Simulation summary

Formula & Symmetry & System & Functional & Remark & Energy relative to the Pmc21 order with 25% unlike pairs [meV/atom] \\
\hline
Ti2Co2SiGe & Pm & Pm order with 42% unlike pairs & HSE06 & doubtful: it includes the strain energy of another functional's geometry & -0.249 \\